Calculated properties

## tetragonal Ca2RhGa7 (P-4m2)
DFT-r2SCAN results
mean imaginary dielectric constant ε₂ due to interband transitions at wavelengths of 800 to 2500 nm: 29

## Au4Sn (C2/m)
DFT-r2SCAN results
mean imaginary dielectric constant ε₂ due to interband transitions at wavelengths of 800 to 2500 nm: 54

## tetragonal Y5MgRu4 (P4/mmm)
DFT-r2SCAN results
mean imaginary dielectric constant ε₂ due to interband transitions at wavelengths of 800 to 2500 nm: 22

## rhombohedral YSc2Pd4Al (R-3m)
DFT-r2SCAN results
mean imaginary dielectric constant ε₂ due to interband transitions at wavelengths of 800 to 2500 nm: 43

## Pd4Au3Sn (I4/mmm)
DFT-r2SCAN results
mean imaginary dielectric constant ε₂ due to interband transitions at wavelengths of 800 to 2500 nm: 33

## Ba2MgZn3Ge4 (P-4m2)
DFT-r2SCAN results
mean imaginary dielectric constant ε₂ due to interband transitions at wavelengths of 800 to 2500 nm: 12

## monoclinic SbAs2P (Pm)
r2SCAN+rVV10 results
mean imaginary dielectric constant ε₂ due to interband transitions at wavelengths of 800 to 2500 nm: 8.9

## orthorhombic Nb4VB6 (Cmmm)
DFT-r2SCAN results
mean imaginary dielectric constant ε₂ due to interband transitions at wavelengths of 800 to 2500 nm: 36